Simulation summary

With PBE+U, we obtain for the Gd-Fe-Co compound Gd₃FeCo (No. 12) a magnetic moment per atom of 4.14 μ_B/atom.